## CoScCs2Br6(10-10) (No. 164), 13.1 Å thick
r2SCAN results
IP: 3.54 eV

## TiRuCoAl (F-43m), (110) surface, 4.2 Å film
LDA results
remark: doubtful
density of states within about 0.2 eV of the Fermi energy: 0.861 states/eV per atom